We ran GGA-PBEsol on a single Ga adatom on Pd(100) and found that its energy change on exchange with a surface atom is 0.289 eV. We ran GGA-PBEsol on a single Co adatom on Ta(110) with 0.25 ML Ti substituted into the top layer (remark: functionals disagree on its spin; the added element's arrangement is assumed) and found that its energy change on exchange with a surface atom is -0.545 eV. We ran r2SCAN+rVV10 on a single W adatom on Mo(110) with Ir in a quarter of its top layer (remark: the added element's arrangement is assumed) and found that its energy change on exchange with a surface atom is -0.948 eV. When an Os adatom on Au(100) is calculated with r2SCAN+rVV10 (remark: the adatom is metastable, as it's lower once it enters or rearranges the surface), the energy change on exchange with a surface atom is -0.538 eV. When a single Co adatom on Cu(100) with 0.25 ML Pb substituted into the top layer is calculated with r2SCAN+rVV10 (remark: the adatom is metastable, as it's lower once it enters or rearranges the surface; the added element's arrangement is assumed), the energy change on exchange with a surface atom is -0.993 eV.